Calculated properties

Formula & Space group & System & Theory & Remark & Result \\
\hline
Ba5V5O14 & P-3m1, no. 164 & Hf_V center (site 2 of 3), 1 in 5 & BEEF-vdW & - & near-Fermi-level density of states (DOS, window half-width ≈ 0.4 eV) 0.361 states/eV per atom; spin polarization near the Fermi level 79.17 %; net μ_spin per cell 4 Bohr magnetons; largest atomic spin magnetic moment 1.603 Bohr magnetons \\
KAuTe & P63/mmc, no. 194 & Pb_Au center, 5.56% Pb & r2SCAN & - & calculated energy gap between occupied and unoccupied states 0.000 eV \\
Ti5Pt4Pd & P4/mmm, no. 123 & - & HSE06 & - & calculated E_gap 0.00 eV \\
CaIr2B2(010) & Fddd, no. 70 & 4.6 Å film & vdW-DF-cx & doubtful: it includes the strain energy of another functional's geometry & surface energy σ 2.17 J/m² \\
RbLi2SbBr6 & R-3, no. 148 & Sn_Sb center, 1 in 4 & r2SCAN+rVV10 & - & net μ_spin per cell 1 Bohr magnetons; largest atomic spin magnetic moment 0.275 Bohr magnetons \\
Cu3In & P63/mmc, no. 194 & Mg_In center, 1 in 6 & SG4 & - & energy of substitution -0.04 eV \\
La2GaSi5 & Amm2, no. 38 & - & r2SCAN & - & near-Fermi-level density of states (DOS, window half-width ≈ 0.4 eV) 0.381 states/eV per atom \\
Cs2ThCl6 & Fm-3m & (111) surface, 18.5 Å film & HSE06 & - & calculated E_gap 6.65 eV \\
WAl12 & Im-3 & Sn substituting for Al, 1 in 24 & TM & doubtful: it includes the strain energy of another functional's geometry & energy of substitution 0.29 eV \\
Mg2CdZnO4 & I-42m & (100) surface, 7.1 Å film & LDA & doubtful: it includes the strain energy of another functional's geometry & surface energy σ 2.61 J/m² \\
CeCuOTe & P4/nmm & (100) surface, 8.1 Å film & PBEsol+SOC & - & near-Fermi-level density of states (DOS, window half-width ≈ 0.2 eV) 1.748 states/eV per atom; largest atomic spin magnetic moment 0.843 Bohr magnetons; magnitude of the largest atomic orbital magnetic moment 1.063 Bohr magnetons \\
Ti4MoCu3 & P4/mmm, no. 123 & neutral V_Cu center (next to 6 Cu and 8 Ti), 32-atom cell & PBEsol & doubtful & net μ_spin per cell 6.721 Bohr magnetons \\